{"formula": "Ga2AlNAs2", "sg": "Cm", "case": "(010) surface, 5.6 Å film", "xc": "mBEEF", "remark": "doubtful: it includes the strain energy of another functional's geometry", "surface energy per unit area [J m⁻²]": 0.71}
{"formula": "tolbachite (copper(II) chloride)", "case": "two-dimensional crystal, 1-layer", "xc": "r²SCAN+D3(BJ)", "magnetic moment [Bohr magnetons per atom]": 0.33}